DFT results

formula; symmetry; method; result
rhombohedral diboron triselenide (B2Se3); R32, No. 155; r²SCAN; heat of formation -0.2 eV per atom
tetragonal IrPt8Zn2Al; P4/mmm, No. 123; r²SCAN; "theoretical density 18.01 g/cm³; energy relative to competing phases 39 meV per atom; cohesive energy 5.37 eV per atom; total DOS at the Fermi energy 0.70 per eV per atom"